First-principles data

KNaFeO(PO4) [Pbcm]
functional: DFT (r2SCAN)
largest atom-resolved magnetic moment: 3.53 Bohr magnetons
saturation magnetization: 0.00 T
magnetic energy difference ΔE = E_other − EFM (lowest-energy other order): -336 meV per magnetic atom